{"formula": "SrCu2Ga intermetallic", "sg": "R-3m, #166", "case": "ε_[0001] = +1%, uniaxial", "xc": "PET-MAD-S 1.6 (machine-learned potential)", "strain-induced change in total energy [meV atom⁻¹]": 0.379, "uniaxial normal stress (compression negative) [GPa]": 0.525}
{"formula": "Al2CTe", "sg": "R3m, #160", "case": "ε_[1-100] = -1%, uniaxial", "xc": "GGA-PBE", "strain-induced change in total energy [meV atom⁻¹]": 0.964, "uniaxial normal stress (compression negative) [GPa]": -1.570}
{"formula": "Ti3Sb", "sg": "Pm-3n", "case": "-0.8% uniaxial strain along [001]", "xc": "SevenNet-0 (machine-learned potential)", "strain-induced change in total energy [meV atom⁻¹]": 0.412, "uniaxial normal stress (compression negative) [GPa]": -0.914}
{"formula": "Ta2W3VC6", "sg": "Cm", "case": "-2% biaxial strain in the (010) plane", "xc": "PET-MAD-S 1.6 (machine-learned potential)", "strain-induced change in total energy [meV atom⁻¹]": 15.78, "mean in-plane stress (negative in compression) [GPa]": -12.04}
{"formula": "niobium phosphide", "sg": "I4_1md, #109", "case": "+0.75% biaxial strain parallel to (110)", "xc": "PET-MAD-S 1.6 (machine-learned potential)", "strain-induced change in total energy [meV atom⁻¹]": 1.993, "mean in-plane stress (negative in compression) [GPa]": 2.700}
{"formula": "tantalum aluminum carbide Ta2Al3C4", "sg": "P6_3/mmc, #194", "case": "-1% biaxial strain parallel to (11-20)", "xc": "MACE-MPA-0 (machine-learned potential)", "strain-induced change in total energy [meV atom⁻¹]": 2.889, "mean in-plane stress (negative in compression) [GPa]": -4.154}
{"formula": "Rb2AgInCl6 double perovskite", "case": "-1.5% biaxial strain parallel to (001)", "xc": "GGA-PBEsol", "strain-induced change in total energy [meV atom⁻¹]": 2.644, "mean in-plane stress (negative in compression) [GPa]": -1.002}
{"formula": "calcium zirconate", "sg": "P3m1, #156", "case": "+2% (0001) biaxial strain, out-of-plane dimension fixed", "xc": "SevenNet-l3i5+D3(BJ) (machine-learned potential)", "strain-induced change in total energy [meV atom⁻¹]": 11.81, "mean in-plane stress (negative in compression) [GPa]": 7.088}
{"formula": "Mo4S7Se", "sg": "Cm, #8", "case": "-0.8% biaxial strain parallel to (100)", "xc": "PBE+D3(BJ)", "strain-induced change in total energy [meV atom⁻¹]": 2.151, "mean in-plane stress (negative in compression) [GPa]": -2.247}
{"formula": "CuPt-ordered GaAlAs2", "case": "+3.6% biaxial strain parallel to (0001)", "xc": "SCAN", "strain-induced change in total energy [meV atom⁻¹]": 29.37, "mean in-plane stress (negative in compression) [GPa]": 5.427}
{"formula": "zirconium titanate", "sg": "Cmmm, #65", "case": "-2% biaxial strain parallel to (001)", "xc": "rigid-ion Morse (force field)", "strain-induced change in total energy [meV atom⁻¹]": 13.98, "mean in-plane stress (negative in compression) [GPa]": -9.886}
{"formula": "MoSiC2", "sg": "P3m1, #156", "case": "+0.8% biaxial strain parallel to (10-10)", "xc": "PET-OMat-S (machine-learned potential)", "strain-induced change in total energy [meV atom⁻¹]": 1.643, "mean in-plane stress (negative in compression) [GPa]": 3.026}
{"formula": "tungsten molybdenum sulfide WMo3S8", "sg": "Imm2, #44", "case": "-0.5% biaxial strain parallel to (010)", "xc": "PET-OMat-S+D3(BJ) (machine-learned potential)", "strain-induced change in total energy [meV atom⁻¹]": 0.691, "mean in-plane stress (negative in compression) [GPa]": -1.316}
{"formula": "HfTaNbZrO8", "sg": "Cmm2, #35", "case": "+3% strain along [100], no Poisson relaxation", "xc": "r²SCAN", "strain-induced change in total energy [meV atom⁻¹]": 13.69, "uniaxial normal stress (compression negative) [GPa]": 11.79}
{"formula": "Cs2Sn2Cl3Br3", "sg": "P4mm, #99", "case": "-0.8% biaxial strain parallel to (110)", "xc": "PET-OMAD-S+D3(BJ) (machine-learned potential)", "strain-induced change in total energy [meV atom⁻¹]": 0.581, "mean in-plane stress (negative in compression) [GPa]": -0.344}
{"formula": "SnGeSeS3", "sg": "P1, #1", "case": "ε_[001] = -0.5%, uniaxial", "xc": "GGA-PBEsol", "strain-induced change in total energy [meV atom⁻¹]": 0.076, "uniaxial normal stress (compression negative) [GPa]": -0.149}
{"formula": "1T-hafnium disulfide", "sg": "P-3m1, #164", "case": "+0.8% biaxial strain parallel to (0001)", "xc": "PET-MAD-S 1.6+D3(BJ) (machine-learned potential)", "strain-induced change in total energy [meV atom⁻¹]": 1.417, "mean in-plane stress (negative in compression) [GPa]": 1.248}
{"formula": "InBSb2", "sg": "P-4m2, #115", "case": "+3% strain along [001], no Poisson relaxation", "xc": "PET-OMat-S (machine-learned potential)", "strain-induced change in total energy [meV atom⁻¹]": 5.820, "uniaxial normal stress (compression negative) [GPa]": 2.375}
{"formula": "WNbVSi6", "sg": "P2", "case": "-0.8% uniaxial strain along [001]", "xc": "SevenNet-l3i5 (machine-learned potential)", "strain-induced change in total energy [meV atom⁻¹]": 0.519, "uniaxial normal stress (compression negative) [GPa]": -1.509}
{"formula": "Fe3Co2", "sg": "Fmmm", "case": "+0.75% biaxial strain in the (001) plane", "xc": "EAM (force field)", "strain-induced change in total energy [meV atom⁻¹]": 1.371, "mean in-plane stress (negative in compression) [GPa]": 2.511}
{"formula": "Hg2AsF", "sg": "P-6m2, #187", "case": "-0.75% biaxial strain parallel to (0001)", "xc": "GGA-PBE", "remark": "doubtful", "strain-induced change in total energy [meV atom⁻¹]": 0.922}
{"formula": "InGa4P4Sb", "sg": "R3m, #160", "case": "ε_[0001] = -0.5%, uniaxial", "xc": "GGA-PBEsol", "strain-induced change in total energy [meV atom⁻¹]": 0.261, "uniaxial normal stress (compression negative) [GPa]": -0.658}
{"formula": "Hg2ZnS2Se", "sg": "P3m1", "case": "-2% uniaxial strain along [1-100]", "xc": "GGA-PBE", "strain-induced change in total energy [meV atom⁻¹]": 1.379, "uniaxial normal stress (compression negative) [GPa]": -0.884}
{"formula": "barium strontium platinum arsenide BaSrPt2As2", "sg": "P-3m1, #164", "case": "ε_[11-20] = -2%, uniaxial", "xc": "PET-OMAD-S (machine-learned potential)", "strain-induced change in total energy [meV atom⁻¹]": 1.876, "uniaxial normal stress (compression negative) [GPa]": -1.263}
{"formula": "alpha-cesium chloride", "case": "-1% biaxial strain parallel to (111)", "xc": "revPBE+D3", "strain-induced change in total energy [meV atom⁻¹]": 0.836, "mean in-plane stress (negative in compression) [GPa]": -0.345}
{"formula": "niobium nitride Nb5N6", "sg": "P6_3/mcm, #193", "case": "+1% biaxial strain parallel to (11-20)", "xc": "PET-MAD-S 1.6 (machine-learned potential)", "strain-induced change in total energy [meV atom⁻¹]": 3.480, "mean in-plane stress (negative in compression) [GPa]": 4.973}
{"formula": "TiCo2Ni", "sg": "P4/mmm", "case": "-1.6% biaxial strain in the (100) plane", "xc": "MACE-MPA-0 (machine-learned potential)", "strain-induced change in total energy [meV atom⁻¹]": 6.637, "mean in-plane stress (negative in compression) [GPa]": -5.794}
{"formula": "cubic Ca3PCl3", "case": "+3.6% shear, axes [110] and [001]", "xc": "revTPSS", "strain-induced change in total energy [meV atom⁻¹]": 2.256, "shear stress τ [GPa]": 0.767}
{"formula": "mercury zinc telluride Hg2ZnTe3", "sg": "Imm2, #44", "case": "ε_[010] = +1%, uniaxial", "xc": "Stillinger-Weber (force field)", "strain-induced change in total energy [meV atom⁻¹]": 0.434, "uniaxial normal stress (compression negative) [GPa]": 0.453}
{"formula": "Ca2MgZn3O6", "sg": "R3", "case": "-3% biaxial strain in the (0001) plane, other dimensions held", "xc": "rigid-ion Morse (force field)", "strain-induced change in total energy [meV atom⁻¹]": 16.66, "mean in-plane stress (negative in compression) [GPa]": -6.917}
{"formula": "zinc-blende SiGe", "case": "+1.5% biaxial strain parallel to (001)", "xc": "GFN1-xTB (tight binding)", "strain-induced change in total energy [meV atom⁻¹]": 3.603, "mean in-plane stress (negative in compression) [GPa]": 1.630}
{"formula": "pyrite-type tin dioxide", "case": "-1% biaxial strain parallel to (111)", "xc": "CHGNet 0.3.0 (machine-learned potential)", "strain-induced change in total energy [meV atom⁻¹]": 2.047, "mean in-plane stress (negative in compression) [GPa]": -3.091}